Sc₂Pt₅Zn (space group Pbam)
functional: DFT (PBEsol)
average DOS within approximately ±0.4 eV of the Fermi level: 0.155 states/eV per atom
modulus of rigidity (Hill average): 95.13 GPa
modulus of elasticity (Hill average): 246.9 GPa
polycrystalline Poisson's ratio ν (Hill average): 0.298
longitudinal sound speed in the polycrystalline material: 4.646 km/s
polycrystalline transverse sound velocity: 2.493 km/s

BaCuBiAs(100) (space group P4/nmm), d_slab = 4.4 Å
functional: DFT (PBEsol)
remark: doubtful
vacuum work function: 4.03 eV

Pd₃Cu₂Au₃ (space group Amm2)
functional: DFT-LDA
average DOS within approximately ±0.4 eV of the Fermi level: 0.573 states/eV per atom

SnTa₂S₆ (space group P1̄)
functional: rev-vdW-DF2
mean atomic volume: 20.5 A^3/atom

Y6In5Ga (space group Cmmm)
functional: DFT (PBEsol)
mean atomic volume: 24.9 A^3/atom

La8Al2Ge (space group C2/m)
functional: DFT (PBEsol)
remark: without LO-TO splitting
highest-frequency Γ mode without LO–TO splitting: 234 cm^-1

Y₆P₅As(010) (space group C2/m), d_slab = 17.9 Å
functional: r2SCAN meta-GGA
calculated E_gap: 0.00 eV

Ti₃Mo₃PtAl (space group R3), Ga_Al defect, 1/4 substitution
functional: DFT (PBEsol)
substitution energy: -0.13 eV

Hf₃Zn₂In (space group P4/mmm)
functional: DFT (PBEsol)
calculated E_gap: 0.00 eV

WMoSeTe3, sheet
functional: HISS+SOC
calculated maximum gap around the Fermi energy: 1.282 eV
calculated HOMO-LUMO gap: 1.282 eV

Re₃P₄ (space group P1̄), neutral V_Re defect (6-fold site), 35 atoms/cell
functional: r2SCAN meta-GGA
average outward displacement of the defect's nearest neighbors: -0.005 angstrom
maximum change in position of a host atom: 0.104 angstrom

C40 CrSi2 (space group P6222), Br substituting for Si, 1 in 18
functional: r²SCAN+rVV10
remark: doubtful
substitution energy: 5.76 eV

Sn₂Ge₆Se₇Te (space group Pm), neutral V_Ge defect (site 6 of 6), 32 atoms/cell
functional: PBE0
calculated maximum gap around the Fermi energy: 0.783 eV
calculated HOMO-LUMO gap: 0.000 eV

Sr₃Sn₅ (space group Cmcm)
functional: DFT (PBEsol)
average DOS within approximately ±0.4 eV of the Fermi level: 0.400 states/eV per atom
modulus of rigidity (Hill average): 21.83 GPa
modulus of elasticity (Hill average): 54.60 GPa
polycrystalline Poisson's ratio ν (Hill average): 0.251
longitudinal sound speed in the polycrystalline material: 3.344 km/s
polycrystalline transverse sound velocity: 1.929 km/s

AlBiS₂ (space group R3̄m)
functional: mBEEF
average DOS within approximately ±0.2 eV of the Fermi level: 0.112 states/eV per atom

Sc2RuIn (space group P4/mmm), (110) surface, 9.2 Å film
functional: v2-sregTM
vacuum work function: 4.06 eV